r2SCAN+rVV10 gives actinium platinum antimonide (AcPtSb) (P6₃/mmc) a volume of 27.0 Å³/atom.

r2SCAN+rVV10 gives PtSi₂As₂ (P2₁/c) a shear modulus of 48.4 GPa and a Young's modulus of 129 GPa.

r2SCAN+U predicts that lithium vanadium oxide (LiVO₂) (P6₃mc) has a largest atomic moment of 1.47 μB, a magnetisation of 0.00 T and a lead of parallel spins over the best other order of -39 meV per magnetic atom.

PBE gives barium vanadium oxide (Ba₃VO₅) (I4/mcm) a net moment of 0.11 μB/atom.